## HfZrGeS6 (space group P3m1)
rVV10 results
remark: doubtful: the gap is so narrow that the bands may be inverted
hole mass (harmonic mean over directions): 0.516 m_e

## Cd2Be2SeTe3 (space group Fmm2)
MVS results
hole mass (harmonic mean over directions): 0.367 m_e

## Sc2Ca2O5 (space group P4/mmm)
r2SCAN results
remark: doubtful
hole mass (harmonic mean over directions): 1.160 m_e

## ZnCu2SiSe2Te2 (space group C2)
PBEsol results
hole mass (harmonic mean over directions): 0.319 m_e

## BeMgPH (space group P3m1)
TASK results
hole mass (harmonic mean over directions): 0.541 m_e

## Sc3InBN5 (space group Imm2)
LDA results
hole mass (harmonic mean over directions): 0.667 m_e

## MnCu2I4 (space group I-42m)
r2SCAN results
hole mass (harmonic mean over directions): 0.998 m_e
highest zone-centre vibration of the computed cell: 198.4 cm⁻¹
largest spin moment on one atom: 4.518 μB

## Ba2CuO2F (space group R-3m)
LDA+U results
remark: doubtful
hole mass (harmonic mean over directions): 3.279 m_e

## CaKBN2 (space group I-4m2)
r2SCAN results
remark: doubtful
hole mass (harmonic mean over directions): 3.661 m_e

## BaCaSe2O6 (space group R-3)
r²SCAN+D3(BJ) results
hole mass (harmonic mean over directions): 3.129 m_e

## ZnHgMgSe3 (space group P3m1)
r2SCAN results
hole mass (harmonic mean over directions): 0.249 m_e

## Al2InSc3N6 (space group P-3m1)
LDA results
hole mass (harmonic mean over directions): 0.651 m_e